crystal  symmetry  case  method  result
ruthenium monoaluminide  Pm-3m, cubic  Pd-for-Al substitution (PdAl)  DFT (r2SCAN)  Bader charge of Pd -0.31 e; magnetic moment of Pd 0.0 μB; relaxation volume 2.6 Å³; shortest Pd-Ru distance 2.61 Å; shortest Pd-Al distance 2.98 Å
aluminium  Fm-3m, cubic  Pd_Al at the (111) CTB  r2SCAN (VASP)  Bader charge of Pd (on the site nearest the fault plane) -2.0 e; shortest Pd-Al distance (on the site nearest the fault plane) 2.791 Å; displacement of Pd off its site (on the site nearest the fault plane) 0.00 Å; Bader charge of Pd (far from the fault) -2.0 e; shortest Pd-Al distance (far from the fault) 2.785 Å; displacement of Pd off its site (far from the fault) 0.00 Å
one Pd atom on defect-free freestanding single-layer InSe  -  adsorbed state, relaxed  r2SCAN+rVV10  Bader charge of Pd -0.20 e; Hirshfeld moment of Pd 0.00 μB; net spin moment 0 μB; shortest Pd-Se distance 2.54 Å; shortest Pd-In distance 2.63 Å
single Pd atom on bicrystalline freestanding monolayer h-BN, 21.8° tilt boundary, 5-7 ring structure with N-N bonds  -  adatom arriving from the upper side, at its relaxed position  r2SCAN+rVV10  Bader charge of Pd 0.06 e; Hirshfeld moment of Pd 0.00 μB; net spin moment 0 μB; shortest Pd-N distance 2.11 Å; shortest Pd-B distance 2.38 Å
copper  Fm-3m, cubic  Pd_Cu at the (111) CTB  DFT (r2SCAN)  Bader charge of Pd (on the site nearest the fault plane) -0.41 e; distance from Pd to its nearest atom (on the site nearest the fault plane) 2.568 Å; Bader charge of Pd (far from the fault) -0.41 e; distance from Pd to its nearest atom (far from the fault) 2.567 Å; relaxation volume (far from the fault) 4.1 Å³
Pd single atom + 2 V_Se2 (adjacent columns) in free-standing 1H-MoSe2 monolayer  -  adsorbed state, relaxed  r2SCAN+rVV10  Bader charge of Pd -0.22 e; Hirshfeld moment of Pd 0.00 μB; net spin moment 0 μB; shortest Pd-Mo distance 2.46 Å; shortest Pd-Se distance 2.56 Å